Calculated properties

Calculations on YCm4N5 (I4/m) with r²SCAN yield a site moments (Y) of 0.06 μB and a site moments (Cm) of 6.49 μB.
Calculations on Ni4Fe5 (I4/mmm) with r²SCAN yield a site moments (Ni) of 0.78 μB.